Calculated properties

tetragonal LaAg2Al2 (112) surface in P4/nmm, #129
functional: r2SCAN
workfunction: 3.7 eV

beta-BiNbO4, bismuth interstitial (Bi_i)
functional: the study of a defect (r2SCAN, against HSE06's band edges)
ΔHf of the defect at EF = E_VBM + Eg/2 in its most favorable growth limit: 2.51 eV
formation energy of the interstitial with the Fermi level at midgap, referenced to the pure element: 2.51 eV

cubic Au7Hg in Fm-3m, #225
functional: PBEsol
B0: 161 GPa

orthorhombic Ta5Ga2Sn (001) surface in Fmmm, #69
functional: RPBE
DFT (RPBE) adsorption energy for H*: -0.876 eV